Simulation summary

According to transition-state theory on r2SCAN+rVV10 (no better than guessing on published processes), the initial uptake of bis(cyclopentadienyl)ruthenium after the inhibitor acetic acid (100 Pa; a full layer wherever it stays) on clean TiN(100) vs. a-SiO2 with 4.1 OH/nm² (precursor at 10 Pa) (remark: this method missed its lab check on sticking probabilities; first steps on ideal surfaces, not a film's selectivity; one patch of a glass that a learned potential made; the limits are for a further step that takes 1 s or no time; the slab has a lower form; this approach missed its lab check on selectivity; uptake on SiO2 may be too high; uptake on TiN(100) may be too low) has a log₁₀ of uptake rate on TiN(100) over SiO2 (lower limit, 150 °C) of -9.4, a log₁₀ of uptake rate on TiN(100) over SiO2 (lower limit, 250 °C) of -7.6, an upper estimate of the log10 relative uptake rate, TiN (100) versus SiO2, at 150 °C of -4.3 and an upper estimate of the log10 relative uptake rate, TiN (100) versus SiO2, at 250 °C of -3.3.